| crystal | case | theory | remark | result |
|---|---|---|---|---|
| Cu (111), bare | reaction Ru(tmm)(CO)3 → Ru(CO)3* + tmm* (Ru(tmm)(CO)3 = tricarbonyl(trimethylenemethane)ruthenium) at a full inhibitor layer of octylphosphonic acid (bound by OctPO3H2 → PC8H18O3* + ½ H2; 5.4 per nm²), 1.48 nm² cell, gas at 10 Pa | transition-state theory on rev-vdW-DF2//r2SCAN+rVV10 | not checked against measurements; a structure isn't fully relaxed; a surface atom is drawn up, over an unknown barrier; from a constrained structure, not a true saddle; its electronic state is in doubt; the inhibitors move aside, over an unknown barrier; with estimated vibrations | Arrhenius E_a of the reaction from the adsorbed state at 250 °C 4.48 eV; log k (base 10, k in s⁻¹) for the surface reaction from the adsorbed state at 250 °C -29.9; log10 of the fraction of impinging molecules that react at 250 °C -45.9 |
| W (110), bare | reaction [C4H10O3Si]H* + HfCp(NMe2)3 → [C4H10O3Si]Hf(C5H5)(NMe2)2* + HNMe2 (HfCp(NMe2)3 = (cyclopentadienyl)tris(dimethylamido)hafnium) at a full inhibitor layer of butyltrihydroxysilane (bound by Si(nBu)(OH)3 → SiC4H11O3* + ½ H2; 5.4 per nm²), less one molecule per cell,, 1.48 nm² cell, gas at 10 Pa | transition-state theory on optB88-vdW//r2SCAN+rVV10 | not checked against measurements; an unconfirmed saddle; the reference layer relaxed to a lower form; with estimated vibrations | Arrhenius E_a of the reaction from the adsorbed state at 250 °C 1.32 eV; log k (base 10, k in s⁻¹) for the surface reaction from the adsorbed state at 250 °C -4.5; log10 of the fraction of impinging molecules that react at 250 °C -15.3 |
| amorphous HfO2 with 6.7 OH per nm² | reaction O-H* + Ru(acac)3 → O-Ru(acac)2* + Hacac (Ru(acac)3 = tris(acetylacetonato)ruthenium), 2.39 nm² cell, gas at 10 Pa | transition-state theory on r2SCAN+rVV10 | this method missed its lab check on sticking probabilities; one patch of a glass that a learned potential made | Arrhenius E_a of the reaction from the adsorbed state at 250 °C 1.30 eV; base-10 logarithm of the Arrhenius A factor for reaction from the adsorbed precursor state in s⁻¹ at 250 °C 12.8; log k (base 10, k in s⁻¹) for the surface reaction from the adsorbed state at 250 °C 0.3; log10 of the reverse rate constant in s⁻¹ at 250 °C 7.2; log10 of the fraction of impinging molecules that react at 250 °C -6.6 |
| bare TiN(100) | reaction [C2H5O]* + MoF6 → F* + [C2H5O]MoF5 at a full inhibitor layer of ethanol (bound by EtOH → C2H5O* + ½ H2; 6.7 per nm²), 1.78 nm² cell, gas at 10 Pa | transition-state theory on r2SCAN+rVV10 | not checked against measurements; each molecule is taken to wait as the bound ion; from a constrained structure, not a true saddle; its electronic state is in doubt; the adsorbed precursor is ionized, so this holds only at about one per cell; the top may be a constrained point on the way into the layer; with estimated vibrations | Arrhenius E_a of the reaction from the adsorbed state at 400 °C 1.14 eV; base-10 logarithm of the Arrhenius A factor for reaction from the adsorbed precursor state in s⁻¹ at 400 °C 12.2 |
| a-SiO₂ (4.1 OH/nm²) | reaction O-H* + GaMe3 → O-GaMe2* + CH4 (GaMe3 = trimethylgallium) at a full inhibitor layer of (dimethylamino)trimethylsilane (bound by SiMe3(NMe2) + H* → SiC3H9* + C2H7N; 2.8 per nm²), 1.45 nm² cell, gas at 10 Pa | transition-state theory on r2SCAN+rVV10 | not checked against measurements; one patch of a glass that a learned potential made; the slab has a lower form; with estimated vibrations | Arrhenius E_a of the reaction from the adsorbed state at 250 °C 1.40 eV; base-10 logarithm of the Arrhenius A factor for reaction from the adsorbed precursor state in s⁻¹ at 250 °C 9.0; log k (base 10, k in s⁻¹) for the surface reaction from the adsorbed state at 250 °C -4.5; log10 of the reverse rate constant in s⁻¹ at 250 °C -6.5; log10 of the fraction of impinging molecules that react at 250 °C -16.7 |
| Ru (0001), bare | reaction CoCp2 → C10H9Co* + H* (by C-H scission; CoCp2 = bis(cyclopentadienyl)cobalt) at a full inhibitor layer of butanethiol (bound by BuSH → C4H9S* + ½ H2; 5.7 per nm²), 1.57 nm² cell, gas at 10 Pa | transition-state theory on optB88-vdW//r2SCAN+rVV10 | not checked against measurements; a structure isn't fully relaxed; from a constrained structure, not a true saddle; the inhibitors move aside, over an unknown barrier; with estimated vibrations | Arrhenius E_a of the reaction from the adsorbed state at 250 °C 5.11 eV; log k (base 10, k in s⁻¹) for the surface reaction from the adsorbed state at 250 °C -37.5; log10 of the fraction of impinging molecules that react at 250 °C -47.9 |